single W adatom on graphene with its in-plane lattice constant expanded by 3% in both directions
functional: r2SCAN+rVV10
remark: functionals disagree on its spin
adatom–C bond length (shortest) at the lowest-barrier diffusion transition state: 2.29 Å
saddle-point height over the outermost atom of the clean surface, lowest-energy hopping path: 2.31 Å
Bader charge at the saddle point of the lowest-barrier hop: 0.40 e
unsigned Hirshfeld spin moment of the adatom in the transition state for the easiest hop: 4.98 μB

the reaction hfac* + O* → CF3C(O)CC(CF3)O* + OH* on Rh(100), hfac: hexafluoroacetylacetonate
functional: RPBE//rev-vdW-DF2
remark: not checked against measurements
ΔE_rxn (species adsorbed separately): -0.30 eV

P63mc AlN containing 1.3×10²¹ cm⁻³ of P_N substitutional defects (2.78% of N sites), periodic charge-neutral doping, pristine r2SCAN lattice constants, SOC not included
functional: DFT-r2SCAN
remark: not checked against measurements; the valence band edge is ill-defined
doping-induced shift of the lowest sublevel of the split valence band edge: -0.227 eV
spectral weight of the lowest VBM-derived level: 64 %
dopant-induced energy shift of the second-lowest-lying state split from the valence-band edge: 0.510 eV
spectral weight of the second-lowest sublevel of the split valence band edge: 34 %

Si–N bond hydrolysis of the Si₃N₄ cluster model Si(NH2)3–N(SiH3)2 in water, assisted by CH₃COOH, explicit solvation by 3 further H2O, 1 mol dm⁻³ etchant, associative mechanism as an alternative to the lowest route found
functional: ωB97M-V/SMD//B3LYP-D4
remark: this method missed its lab check; ωB97M-V's Si-N barriers are far below those from measured etch rates
largest free energy barrier at 25 °C measured from the reactants or any preceding minimum: 60.6 kJ mol⁻¹

(-111) face of bare monoclinic HfO2, ordered monolayer of the carboxylic acid C7HF5O2 (R-COOH → RCOO* + H*, R = pentafluorophenyl, H* on a surface anion), Γ = 2.29 molecules nm⁻², 1/cell
functional: r2SCAN+rVV10 on rev-vdW-DF2 geometries
remark: not checked against measurements
ΔE_rxn per molecule (vs uncoated surface + gas, negative if favourable): -3.22 eV

OsSi [Pm-3m], free-standing 1.91 nm thick (100) film, 13 atomic layers, both faces Si-terminated
functional: PBEsol on rescaled r2SCAN geometries
remark: functionals differ widely on its moments
maximum magnetic moment per atomic site: 0.00 μB

Ni(CO)4(ads) → Ni(CO)3(ads) + CO(ads) on NiSi2(111) (Si termination, Cl precoverage 7.8 nm⁻²), A = 1.15 nm²
functional: optB88-vdW//rev-vdW-DF2
remark: the same calculation in rev-vdW-DF2 missed its lab check on clean surfaces' barriers; no saddle was found on the path
forward barrier on the proposed reaction coordinate, measured from the adsorbed reactant: 1.23 eV
barrier along the proposed path, relative to the gas-phase reactant: 0.81 eV
highest energy along the proposed pathway minus the clean-surface value, both relative to the gas phase: 0.80 eV

reaction Co(CH2CHCH2)(CO)3* → Co(CO)3* + CH2CHCH2* on the Co/Si termination of CoSi(100) precovered by I at 5.1 per nm², A = 1.56 nm²
functional: harmonic transition-state theory on optB88-vdW//rev-vdW-DF2
remark: the same calculation in rev-vdW-DF2 missed its lab check on clean surfaces' barriers; any barrier to entering the layer is left out; may be too fast, as any rise to the separated fragments isn't counted
common logarithm of the reaction probability per surface collision from the gas phase at 300 °C, layer blocking not included: -8.5

H-passivated Si(100)-2×1 surface made up of H–Si–Si–H dimers, band of the symmetric C-H stretch of CH3 bonded to O (2 modes per cell) at the reacting site after the step Si-H* + SiPh(OMe)3 → Si-SiPh(OMe)2* + MeOH, simulation cell of 1.2 nm²
functional: r2SCAN+rVV10
remark: not checked against measurements; the product may have lower forms
infrared band strength per cell for out-of-plane polarisation: 26 km/mol

amorphous In-Ga-Zn oxide (In:Ga:Zn = 1:4:1), O atom (bonded to 3 In; 2.74 Å from the defect) at interstitial H (charge +1; as a hydroxyl; nearest metals Ga at 2.2 Å, Zn at 2.4 Å, Ga at 2.7 Å, In at 2.8 Å and In at 2.9 Å)
functional: LAK on r2SCAN geometries
remark: such values missed their lab check; a learned potential made the glass
C_Q(¹⁷O): 5.33 MHz

ligand substitution in aqueous medium according to [In(C2H4NO2)2(H2O)2]⁺ + C2H4NO2⁻ → [In(C2H4NO2)3] + 2 H2O, ligand, in any protonation state: glycinate
functional: r2SCAN-D4/SMD//B3LYP-D4 with 12 explicit outer waters
remark: the same calculation in ωB97M-V/SMD missed its lab check; the method's mean absolute error on like measurements is 2.9 log units
log K for binding at 25 °C: 5.2

amorphous Ga2O3, O atom (bonded to 3 Ga; 3.51 Å from the defect) at interstitial H (charge -1; as H on metal; nearest metals Ga at 1.7 Å, Ga at 1.8 Å, Ga at 2.6 Å, Ga at 2.9 Å and Ga at 3.2 Å)
functional: LAK on r2SCAN geometries
remark: such values missed their lab check; a learned potential made the glass; usually not the lowest form at this charge
C_Q(¹⁷O): 6.01 MHz

reaction Ni(acac)2* → Ni(acac)* + acac* on Ni/Si-terminated NiSi(111) precovered with 2.6 H per nm², 1.54 nm² cell, acac: acetylacetonate
functional: harmonic transition-state theory on optB88-vdW//rev-vdW-DF2
remark: the same calculation in rev-vdW-DF2 missed its lab check on clean surfaces' barriers; the layer rearranges into a higher form than its reference, and a lower one may exist; the path may rise further; only an estimate, as no saddle converged; may be too fast, as any rise to the separated fragments isn't counted; DFT didn't follow the whole path
log10 kf(200 °C) in s⁻¹: 4.1
log10 kf(300 °C) in s⁻¹: 5.4
log10 kf(400 °C) in s⁻¹: 6.3
common logarithm of the reaction probability per surface collision from the gas phase at 300 °C, layer blocking not included: 0.0

amorphous In-Ga-Zn oxide (In:Ga:Zn = 4:2:3), In atom (neighbours O at 2.09, 2.11, 2.13 and 2.14 Å; nearest metal Zn at 3.11 Å; 2.34 Å from the defect) at an O vacancy (charge +2; the missing O was bonded to 1 In, 1 Ga and 1 Zn; nearest metals In at 2.3 Å, Zn at 2.7 Å, Zn at 2.7 Å, Ga at 3.2 Å and Ga at 3.4 Å)
functional: LAK on r2SCAN geometries
remark: such values missed their lab check, which had only other elements; a learned potential made the glass; includes a lasting rearrangement of the glass; the sign means little, as η is near 1
¹¹⁵In NQCC (C_Q): 202 MHz
ηQ: 0.94

amorphous In-Ga-Zn oxide (In:Ga:Zn = 2:1:2), O atom (bonded to 2 In, 1 Ga and 1 Zn; 2.84 Å from the defect) at an O vacancy with one H 3.5 Å away (charge -1; as H on metal; the missing O was bonded to 2 In and 1 Zn; the metals nearest to the vacant site are In at 1.6 Å, Zn at 1.7 Å, Zn at 1.8 Å, In at 3.6 Å and Zn at 4.0 Å)
functional: HSE06 on r2SCAN geometries
remark: such values missed their lab check; a learned potential made the glass; metals trap two of the electrons, and in HSE06 such forms are almost never as stable as charge +1; the sign means little, as η is near 1
C_Q(¹⁷O): -2.17 MHz

α-cristobalite SiO2(101) surface with 4.9 single silanols/nm², etch step (*CH2)Si(CH3)3 + HF(g) + H2O(g) → *CH3 + H2O(g) + SiF(CH3)3(g) (HF breaking the last Si-C back bond, with H2O as the proton's relay), in-plane cell area of 1.63 nm²
functional: HSE06-D3(BJ)//r2SCAN+rVV10
remark: not checked against measurements
ΔE_ads of the co-adsorbed reactant pair (negative if favorable): -1.36 eV
energy of the separated products relative to the separated reactants: -1.14 eV
final-state energy relative to the separated reactants (products still adsorbed): -1.93 eV
E(both gaseous products desorbed) − E(both adsorbed): 0.79 eV